Q: What does LAK on r2SCAN geometries give for an O atom (bonded to 3 In and 1 Zn; 3.21 Å from the defect) at interstitial H (charge -1; as a hydroxyl; nearest metals Ga at 2.4 Å, Zn at 2.5 Å, Zn at 2.6 Å, In at 2.7 Å and In at 2.8 Å) in a-InGaZnO$_4$ model prepared by cooling at 3 K/ps (remark: such values missed their lab check; a learned potential made the glass; metals trap two of the electrons, and in HSE06 such forms are almost never as stable as charge +1; includes a lasting rearrangement of the glass)?
A: The quadrupole coupling C_Q of ¹⁷O is 1.58 MHz.